Calculated properties

melt-quenched amorphous InGaZnO<sub>4</sub> (quench rate 270 K/ps), O atom (bonded to 4 In; to 4 In and 1 Zn without the defect; 3.99 Å from the defect) at an O vacancy with one H 2.1 Å away (charge -1; as H on metal; the missing O was bonded to 1 Ga and 3 Zn; the metals nearest to the vacant site are Ga at 1.7 Å, Zn at 1.8 Å, Zn at 2.0 Å, Zn at 2.6 Å and Zn at 2.7 Å) by DFT-r2SCAN (remark: not checked against measurements; a learned potential made the glass; it may ionize in a larger cell; metals trap two of the electrons, and in HSE06 such forms are almost never as stable as charge +1; includes a lasting rearrangement of the glass; without the cell's charged background, about 0.2 eV higher per unit of positive charge; with the core hole its sign may differ) -> initial-state O 1s binding-energy shift (relative to its element's mean in the defect-free film) 0.12 eV, initial-state O 1s binding-energy shift (relative to the same atom without the defect) -0.09 eV
baddeleyite-type HfO<sub>2</sub>, (Ca<sub>Hf</sub> + S<sub>O</sub>) complex, charge -1, spin 1/2, on the O site with 3 Hf at a mean 2.08 Å, about C1 symmetry, nucleus: Hf with 6 O at 2.03 to 2.20 Å and 1 S at 2.47 Å, 2.47 Å from the atom with the most spin by DFT-HSE06 (remark: this charge is never the stable one) -> net spin on the atom (in its Voronoi cell) 0.000 electrons, net p spin on the atom (in its PAW sphere) -0.001 electrons, net d spin on the atom (in its PAW sphere) -0.002 electrons
Sr and Ge co-doped wurtzite GaN (4.17% and 4.17% of cation sites, respectively), 0 GPa, one Ga<sub>44</sub>Sr<sub>2</sub>Ge<sub>2</sub>N<sub>48</sub> quasirandom supercell, spatially uniform +P to −P switching through P6_3/mmc by DFT (LDA) (remark: the same calculation in r2SCAN+rVV10 missed its lab check; real films switch at far lower fields) -> intrinsic coercive field from the path's steepest slope (forward) 42.4 MV/cm, intrinsic coercive field from the path's steepest slope (backward) 42.9 MV/cm
amorphous In-Ga-O with In:Ga = 3:1, O atom (bonded to 3 In and 1 Ga at 1.98 to 2.48 Å), quenched structure 7, no defects by DFT-r2SCAN (remark: such values missed their lab check; a learned potential made the glass) -> quadrupole coupling C_Q of ¹⁷O -4.21 MHz, field-gradient asymmetry η 0.54
gas-phase dissociative electron attachment e⁻ + Hf(allyl)(NMe2)3 → Hf(NMe2)3⁻ + allyl by r2SCAN-D4//ωB97X-D3(BJ) (remark: not checked against measurements) -> thermochemical threshold energy at 0 K 2.67 eV
beta-Ga<sub>2</sub>O<sub>3</sub>, (N<sub>O</sub> + H<sub>i</sub>) complex, at the O site with 3 Ga neighbors (average distance 1.87 Å), spin moment 1 μB in the +1 charge state and 0 μB in the 0 charge state, with the +1 charge state in a metastable structure by HISS (remark: one charge is never the lowest (negative U); the host also self-traps holes; from an extrapolated curve; such barriers missed their lab check, and real ones can be far lower) -> classical capture barrier from the configuration-coordinate curves (hole capture at charge 0) 0.06 eV, Marcus capture barrier (hole capture at charge 0) 0.09 eV
hexagonal SiC in P6<sub>3</sub>mc, No. 186, N_Si at the C-core 90° Shockley partial in the basal plane, 4H polytype, Burgers vector 1/3⟨1-100⟩, line along ⟨11-20⟩, glide plane (0001), core structure: glide set, with the single-period reconstruction, one defect per 12.3 Å of line by DFT-r2SCAN -> distance from N to its nearest atom (in the bulk, charge +1) 1.67 Å, Löwdin charge of N (in the bulk, charge +1) 0.05 e
adsorbed Cl atom on the Si-terminated Mo<sub>3</sub>Si(110) surface precovered with 14.8 N atoms/nm², slab cell with a surface area of 1.35 nm² by RPBE//rev-vdW-DF2 (remark: the same calculation in rev-vdW-DF2 missed its lab check on clean surfaces; the surface itself rearranges; the layer rearranges into a lower form than its reference; the layer has a lower arrangement that the search missed; may include a further rebuilding of the surface) -> adsorption energy (negative if bound) -3.47 eV
hydroxylated rutile SnO2(110), with 4.7 terminal OH and 4.7 bridging OH per nm², reaction O-H* + O-ZnEt* → (O)2Zn* + C2H6 (later ligand exchange; following O-H* + ZnEt2 → O-ZnEt* + C2H6; the grafted Zn is bonded to one O and one OH of the surface), 1.29 nm² cell by transition-state theory on HSE06-D3(BJ)//r2SCAN+rVV10 (remark: r2SCAN+rVV10 missed its lab check on barriers; sensitive to the slab's thickness) -> log10 of the rate constant of crossing the barrier in s⁻¹ (100 °C) 2.8, log10 of the rate constant of crossing the barrier in s⁻¹ (200 °C) 4.8, log10 of the rate constant of crossing the barrier in s⁻¹ (300 °C) 6.1, log10 of the rate constant of crossing the barrier in s⁻¹ (400 °C) 7.0
slab of Ge(111) whose top-layer atoms are each capped with one H, etch step (*Ge)GeCl3 + HF(g) + H2O(g) → *GeH + GeCl3F(g) + H2O(g) (HF breaking the last Ge-Ge back bond, with H2O as the proton's relay), A<sub>cell</sub> = 1.25 nm² by r2SCAN+rVV10 -> length of the new Ge-H bond in the product 1.54 Å
diffusion of the pair of substitutional B and a vacancy on Si sites along the Σ3 (111)[1-10] symmetric tilt grain boundary in fluorite NiSi2 by RPBE (remark: not checked against measurements) -> migration barrier (along [1-10]) 1.34 eV, migration barrier (along [11-2]) 1.34 eV, migration barrier in the easiest direction minus the bulk's 0.00 eV, migration barrier in the easiest direction minus the bulk's, plus the segregation energy 0.45 eV
a bilayer of MoSiGeN4 (N-Si-N-Mo-N-Ge-N from the bottom) on MoSi2N4 midway between AbBcBbA BaAcAaB and AbBcBbA CbBaBbC stacking, sites lettered from the bottom, anions in capitals, strained to a common lattice by optB86b-vdW (remark: not checked against measurements) -> energy relative to AbBcBbA BaAcAaB stacking 34.89 meV per unit cell, interlayer spacing between the facing atomic planes 3.077 Å, electrostatic potential step (vacuum above minus below) -570.3 mV